r2SCAN+rVV10 gives tetrakis(dimethylamido)hafnium adsorbed on a full inhibitor layer of butanethiol (bound by BuSH → C4H9* + S* + ½ H2; 2.7 per nm²), less one molecule per cell, on clean W(110) (1.48 nm² surface unit cell) (remark: the inhibitors move aside, over an unknown barrier) a shortest hafnium–sulfur distance, from the molecule to an inhibitor of 2.81 Å, a d_min(N_molecule–W_surface) of 2.29 Å, a precursor Hf height relative to the top of the undisturbed layer (highest heavy atom) of -0.8 Å and an adsorbate net charge from Bader analysis of -0.04 e. r2SCAN+rVV10 predicts that tetrakis(dimethylamido)hafnium adsorbed on a full inhibitor layer of butanethiol (bound by BuSH + OH* → C4H9S* + H2O; 3.1 per nm²), less one molecule per cell, on amorphous Ta2O5 surface with an OH density of 4.7 nm⁻² (1.27 nm² surface unit cell) (remark: one patch of a glass that a learned potential made; the slab has a lower form) has a shortest hafnium–sulfur distance, from the molecule to an inhibitor of 2.74 Å, a d_min(N_molecule–Ta_surface) of 2.21 Å, a precursor Hf height relative to the top of the undisturbed layer (highest heavy atom) of -1.6 Å and an adsorbate net charge from Bader analysis of 0.12 e.